Relaxed structures from a DFT study of these cases:
- bis(1-dimethylamino-2-propoxo)nickel adsorbed on methylated amorphous SiO2 (a model of SiOCH), with 2.8 Si-CH3 and 1.4 OH per nm²
- the reaction O-H* + Ni(dmap)2 → O-Ni(dmap)* + Hdmap (Ni(dmap)2 = bis(1-dimethylamino-2-propoxo)nickel) on methylated amorphous SiO2 (a model of SiOCH), with 2.8 Si-CH3 and 1.4 OH per nm²

They can include metastable forms and reference structures, such as a clean host or a free molecule. Learned potentials proposed many of the starting structures, and made any amorphous part.

A slab (C14H44N2NiO58Si29), relaxed in r2SCAN+rVV10 with the first 34 atoms held:
148
Lattice="12.0481 0 0 -0.1842 12.0409 0 0 0 35" pbc="T T F"
H 6.495 8.504 6
H 1.397 2.37 6.221
H 5.891 4.253 6.189
H 11.44 11.547 6.236
O 0.269 11.59 6.618
O 0.771 2.226 6.933
O 8.161 3.645 7.092
H 10.634 4.226 7.212
Si 6.606 3.958 7.436
Si 6.571 8.685 7.449
Si 0.771 0.764 7.654
O 7.192 10.182 7.744
H 2.94 4.14 7.884
Si 9.444 3.98 8.027
O 5.941 2.668 8.148
O 7.549 7.546 8.092
O 5.076 8.57 8.086
O 2.237 0.405 8.21
O 6.488 5.182 8.481
O 9.145 0.083 8.704
O 11.695 0.874 8.784
O 9.067 5.368 8.81
O 3.884 10.753 8.875
O 9.703 2.679 8.951
Si 7.654 6.183 8.968
Si 7.948 10.878 9
Si 3.326 0.06 9.346
Si 10.2 1.178 9.301
Si 4.285 9.267 9.312
O 8.806 9.659 9.647
O 2.968 8.441 9.835
O 6.863 11.426 10.101
O 5.329 9.28 10.562
O 2.308 11.819 10.685
Si 3.017 4.299 9.334
O 3.009 5.894 9.474
O 4.472 1.164 9.662
Si 5.369 2.513 9.67
O 4.388 3.746 9.991
O 1.808 3.604 10.164
O 7.302 6.464 10.515
Si 2.847 7.025 10.585
O 6.543 2.618 10.806
O 10.331 1.088 10.904
Si 9.213 9.476 11.206
O 1.408 6.793 11.303
O 10.698 10.012 11.448
O 11.732 3.258 11.552
O 4.134 7.033 11.587
Si 1.301 3.32 11.678
O 9.024 7.963 11.715
Si 7.105 11.463 11.712
Si 10.473 2.326 11.941
O 9.049 3.154 11.866
Si 7.675 7.094 11.948
Si 4.969 8.402 11.917
Si 7.591 2.409 12.03
Si 2.005 0.297 12.132
O 7.943 0.841 12.071
O 8.182 10.341 12.089
O 1.975 1.933 12.225
O 0.316 11.838 12.335
O 6.41 7.967 12.517
O 1.684 4.579 12.662
O 5.873 11.259 12.738
Si 1.156 6.129 12.771
Si 11.416 10.615 12.766
O 3.973 9.252 12.863
O 8.001 5.966 13.032
O 0.262 9.373 13.293
O 2.746 11.63 13.262
O 10.76 1.825 13.434
O 11.699 6.129 13.385
O 7.081 2.759 13.529
H 9.232 3.898 13.792
O 1.922 7.189 13.755
O 10.324 11.245 13.792
Si 3.358 10.286 13.951
Si 1.127 8.505 14.351
Si 5.986 11.238 14.4
Si 10.348 0.678 14.518
Si 8.492 5.801 14.576
O 9.155 4.308 14.664
H 7.104 9.114 14.675
H 8.3 10.4 14.731
O 6.256 0.718 14.925
O 8.809 1.062 14.895
Si 7.392 1.876 14.904
O 2.265 9.518 14.881
O 4.547 10.712 14.936
Si 11.288 6.516 14.953
O 9.698 6.846 14.95
C 7.295 10.124 15.04
H 1.949 1.247 15.341
H 2.841 2.792 15.332
H 6.203 5.553 15.414
O 0.054 7.886 15.395
C 7.087 6.115 15.719
H 6.835 7.177 15.688
O 11.314 0.608 15.766
C 2.107 2.183 15.874
H 1.163 2.717 15.943
H 11.369 4.227 15.882
H 0.841 5.116 16.128
C 11.799 5.197 16.128
H 7.247 10.113 16.132
H 3.84 0.473 16.316
H 6.243 3.473 16.345
C 7.139 2.858 16.436
H 11.527 1.187 16.596
H 7.981 3.501 16.668
H 7.325 5.861 16.752
H 4.704 1.9 16.92
C 3.91 1.18 17.142
H 11.494 5.458 17.145
N 2.602 1.889 17.232
H 6.986 2.168 17.268
H 3.389 3.844 17.444
H 0.004 10.241 17.428
H 4.893 10.749 17.525
H 9.352 1.662 17.551
O 12.001 1.756 17.862
C 2.73 3.151 17.984
H 10.377 11.613 18.029
H 1.74 3.589 18.094
H 6.024 11.978 18.142
Ni 1.454 0.704 18.203
C 5.078 11.461 18.331
C 4.1 0.397 18.424
H 9.815 3.163 18.361
C 9.705 2.086 18.492
C 0.263 10.161 18.483
H 1.299 9.845 18.576
O 2.72 11.747 18.65
C 11.04 1.473 18.86
H 3.15 2.951 18.968
H 11.643 9.44 18.969
C 10.778 12.001 18.968
N 0.121 11.489 19.113
H 4.312 1.104 19.252
H 8.951 1.905 19.263
H 5.168 10.91 19.269
H 11.38 1.891 19.822
H 10.153 11.645 19.796
C 0.5 11.405 20.536
H 1.552 11.138 20.593
H 0.533 0.334 21.009
H -0.119 10.655 21.044
